Calculated properties

[DFT (PBEsol)] α-cristobalite SiO2(101) surface with 4.9 single silanol groups per nm², band of the Si-O stretch of OH bonded to Si (mixed with the motion of the slab's own bonds; the higher in wavenumber of 2 such; 2 modes per cell) at the reacting site after the step O-H* + SiMe2(NMe2)2 → O-SiMe(NMe2)2* + CH4, 1.6 nm² surface cell (remark: not checked against measurements; the product may have lower forms): surface-normal component of the infrared intensity per cell = 36 km/mol